Simulation summary

At the DFT (PBEsol) level, the Sr5Ti4O13 member of the Ruddlesden-Popper homologous series ((001) film at -0.5% biaxial strain, space group Ccce, the ideal Ruddlesden-Popper cell's axes a ≤ b, single domain at 0 K and fixed strain) (remark: the same calculation in r2SCAN+rVV10 missed its lab check) shows a ΔD/(ε0 ΔE) normal to the film between E = ±1 MV/cm of 55.2, a through-thickness polarization induced by a 1 MV/cm field of 4.80 μC/cm2 and a stored energy density U (E = 1 MV/cm, out of plane) of 2.38 J/cm³. At the DFT (PBEsol) level, N-doped anatase TiO2 with 1 N on the O sublattice and 1 H at interstitial sites per 16 f.u. (lowest arrangement found, stress-free, space group Pm, the ideal anatase cell's axes a ≤ b, single domain at 0 K and fixed strain) (remark: the same calculation in r2SCAN+rVV10 missed its lab check) shows a secant permittivity along b between ±1 MV/cm of 63.1, a field-induced polarization along b at 1 MV/cm of 5.49 μC/cm2 and a dielectric energy density at an applied field of 1 MV/cm in the b direction of 2.73 J/cm³.